{"compound": "ThTi₂O₆ (thorium titanate)", "space_group": "#15", "system": "Mn_Ti, sublattice concentration 1/8", "method": "PBEsol", "calculated widest gap near the Fermi level [eV]": 2.049, "calculated gap between filled and empty levels [eV]": 2.049}